Computed values

Compound, Space group, Case, Functional, Remark, Result, observed
marcasite-type RuP2, Pnnm, "(110) surface, 7.7 Å film", DFT (PBE), doubtful: it includes the strain energy of another functional's geometry, E_surf 1.78 J/m2, -
BiInSe3, P21/m, "sheet, 1L nanosheet", PET-OMat-S+D3(BJ) (machine-learned potential), -, cleavage energy Ecl 0.37 J/m2, -
K2PbSiTe4, C2/m, "Al atom occupying a Si lattice site (Al_{Si}), dopant: Al, 16.7%", r2SCAN meta-GGA, -, D(E) averaged from about 0.4 eV below to about 0.4 eV above EF 0.416 states/eV per atom, -
bismuth telluride, R-3m, "sheet, 1L nanosheet", r2SCAN meta-GGA, -, IP 5.58 eV, Bi2Te3 (R-3m): ionisation energy = 5.3 eV (photoemission threshold)
fcc lithium (001) surface, -, 6.5 Å slab, DFT-LDA, -, D(E) averaged from about 0.2 eV below to about 0.2 eV above EF 0.572 states/eV per atom, -
Cd3S2Se, Imm2, "(010) surface, 6.3 Å film", DFT (PBEsol), -, E_surf 0.45 J/m2, -
GeSi6C6Sn, Cm, -, r2SCAN meta-GGA, -, D(E) averaged from about 0.4 eV below to about 0.4 eV above EF 0.103 states/eV per atom, -
hexagonal chromium disilicide, -, "Re atom occupying a Cr lattice site (Re_{Cr}), 1 of 9 replaced", DFT-LDA, "doubtful: the moment doesn't fit the electron count, so bands are partly filled on this k-mesh", M_tot per cell 0.829 μ_B; largest single-site spin moment (m_max) 0.245 μ_B, -